Calculated properties

HSE06 gives Rb2VCl4Br2 (I4/mmm, tetragonal) a net spin moment of 0.11 μ_B/atom.
PBEsol predicts that LiOsF6(10-10) (R-3, rhombohedral) (d_slab = 4.6 Å) has a net spin moment of 0.38 μ_B/atom.
PBEsol predicts that MnCoPtAl (F-43m, cubic) has a net spin moment of 1.25 μ_B/atom.
B1WC gives Ba2LaFeO6 (Fm-3m) (remark: not the ground state) a net spin moment of 0.30 μ_B/atom.
PBEsol gives a (10-10) film of Hf2Co3Ge (about 9 Å thick (on the ordered crystal's own axes), with Mn for the outermost Co) a net spin moment of 0.31 μ_B/atom.
TM predicts that Co3RuNi2Ga6 (I4mm, tetragonal) has a net spin moment of 0.06 μ_B/atom.
PBEsol gives CoAg3Al3(11-20) (R3m, rhombohedral) (d_slab = 5.7 Å) a net spin moment of 0.19 μ_B/atom.
r²SCAN gives orthorhombic YFeO3 a net spin moment of 0.92 μ_B/atom.